DFT results

atomic phosphorus incorporated interstitially just below the Si-terminated (101̄2) facet of TaSi₂, 1.0 P atoms/nm², lowest-energy site 2.15–4.3 Å below the surface | rev-vdW-DF2 (remark: this method missed its lab check on pure metals; metastable, as a structure with a displaced host atom lies over 1 eV lower) | absorption energy (P taken from gaseous PH3 minus 3/2 H2, negative if exothermic): 3.59 eV | energy relative to P on the surface: 5.06 eV